1. tetragonal Ca2Bi (P4/nmm, #129): r2SCAN+rVV10 absorption cross section per unit volume of a small sphere in water from 400 to 700 nm 7.5 μm²/μm³, absorption cross section per unit volume of a small sphere in water from 700 to 1350 nm 3.2 μm²/μm³
2. CaRh2Cu4 (I4/mmm): r2SCAN absorption cross section per unit volume of a small sphere in water from 400 to 700 nm 17 μm²/μm³, absorption cross section per unit volume of a small sphere in water from 700 to 1350 nm 5.7 μm²/μm³